DFT results

LAK on r2SCAN geometries gives an O atom (neighbours Zn at 1.92 Å (which has 4 O), Zn at 1.95 Å (4 O), Zn at 1.99 Å (4 O), Zn at 2.03 Å (4 O); 3.13 Å from the defect) at an O vacancy (charge +2; the missing O was bonded to 2 In and 2 Zn; nearest metals In at 2.2 Å, In at 2.4 Å, Zn at 2.7 Å, Zn at 2.9 Å and Zn at 3.1 Å) in a-InGaZnO4 model prepared by cooling at 270 K/ps (remark: such values missed their lab check; a learned potential made the glass) a quadrupole coupling C_Q of ¹⁷O of 1.00 MHz and a field-gradient asymmetry η of 0.67.